La₂PdNiSb₂ (space group P6̄m2); PET-OMat-S (machine-learned potential); bulk modulus B0 78 GPa